Simulation summary

Q: What does rev-vdW-DF2 give for the band of the scissor of NH2 bonded to Si (one mode per cell) at the reacting site before the step N-H* + SiMe3(NMe2) → N-SiMe3* + HNMe2 on (101) surface of α-cristobalite SiO2 with 4.9 NH2 groups per nm² (lateral cell size 1.6 nm²) (remark: such values missed their lab check in r2SCAN+rVV10; one of several forms of this termination)?
A: The harmonic vibrational frequency is 1519 cm⁻¹.

Task: estimate the DFT (PBEsol) result for the band of the antisymmetric Si-H stretch of SiH3 bonded to Ge (2 modes per cell) at the reacting site after the step SiH3Cl(g) → SiH3* + Cl* (at neighbouring atoms of two dimers in one row (bare Ge and bare Ge)) on otherwise H-passivated Si(001)-(2×1) surface (lateral cell size 2.4 nm²) (remark: the product may have lower forms).
Answer: intensity-weighted average harmonic wavenumber 2160 cm⁻¹

Q: What does HSE06-D3(BJ) give for the band of the rock of NH2 bonded to Si (one mode per cell) at the reacting site after the step N-H* + SiMe3Cl → N-SiMe2Cl* + CH4 on (0001) surface of β-Si3N4 bearing 6.0 NH2 and 6.0 NH per square nanometer (lateral cell size 1.5 nm²) (remark: such values missed their lab check in r2SCAN+rVV10; the product may have lower forms; less sure, as it couples to atoms that were held)?
A: The harmonic vibrational frequency is 896 cm⁻¹.

Q: What does RPBE at r2SCAN's lattice give for C on Al's site next to interstitial O in α-Al2O3 in R-3c (charge -1, C1 symmetry, local vibrational mode: the 2nd highest of 3, mainly a stretch of O-C) (remark: its lab check passed, but had no case like this)?
A: The harmonic frequency is 1166 cm⁻¹.

Q: What does r2SCAN meta-GGA give for interstitial H in 2H-WS2 in P63/mmc (2H polytype, at the measured lattice, charge -1, Cs symmetry, local vibrational mode: the 3rd highest of 4, a bend or wag of H across its bond to S)?
A: The harmonic frequency is 705 cm⁻¹, the harmonic wavenumber with deuterium substituted for the hydrogen atom of the defect is 509 cm⁻¹ and the harmonic wavenumber ω for ³⁴S labelling of a single ³²S site at a distance of 1.48 Å from the defect H atom is 705 cm⁻¹.

Q: What does RPBE give for substitutional antimony neighboring substitutional nitrogen in diamond-cubic Ge in #227 (at the measured lattice, charge 0, C3v symmetry, local vibrational mode: the only one, 2-fold degenerate)?
A: The harmonic vibrational frequency (64-site supercell, single k-point) is 562 cm⁻¹.

Q: What does DFT (PBEsol) give for the band of the bend of OH bonded to three In (the lower in wavenumber of 2 such; 3 modes per cell) at the reacting site after the step O-H* + HfCl4 → O-HfCl3* + HCl on hydroxylated bixbyite-type In2O3(111) (3.4 bridging OH nm⁻²) (lateral cell size 1.8 nm²) (remark: such values missed their lab check in r2SCAN+rVV10; the product may have lower forms)?
A: The intensity-weighted average harmonic wavenumber is 772 cm⁻¹.

Q: What does rev-vdW-DF2 give for the band of the umbrella of GeH3 bonded to Si (one mode per cell) at the reacting site after the step GeH4(g) → GeH3* + H* (at the two atoms of one dimer (bare Si and bare Si)) on clean Si0.5Ge0.5(001)-2×1 (lateral cell size 2.5 nm²) (remark: the product may have lower forms)?
A: The harmonic vibrational frequency is 747 cm⁻¹.

Task: estimate the rev-vdW-DF2 result for the band of the torsion of OH bonded to Hf (mixed with the bend of OH bonded to two Hf; the higher in wavenumber of 2 such; one mode per cell) on amorphous HfO2 with 6.7 OH per nm² (1.2 nm² cell) (remark: such values missed their lab check in r2SCAN+rVV10; one small patch, and a learned potential made the glass).
Answer: harmonic vibrational frequency 667 cm⁻¹

Q: What does PBEsol at r2SCAN's lattice give for an interstitial hydrogen atom neighboring an oxygen-for-nitrogen substitution in α-GaN (charge 0, Cs symmetry, local vibrational mode: the highest of 4)?
A: The harmonic frequency is 1718 cm⁻¹.

Task: estimate the RPBE at r2SCAN's lattice result for an interstitial fluorine atom in InGaZnO4 in #10 (Ga and Zn ordered in rows, charge -1, Cs symmetry, local vibrational mode: the highest of 3, mostly of atoms other than the defect's F) (remark: its lab check passed, but had no case like this).
Answer: harmonic frequency 723 cm⁻¹

Q: What does r2SCAN meta-GGA give for a tin-for-gallium substitution neighboring a carbon-for-oxygen substitution in beta-Ga2O3 in #12 (charge +1, at a 3-fold site of O and a 6-fold site of Ga, Cs symmetry, local vibrational mode: the only one, mainly a stretch of Sn-C) (remark: its lab check passed, but had no case like this; may lie within the host's longitudinal optical band)?
A: The harmonic frequency is 842 cm⁻¹.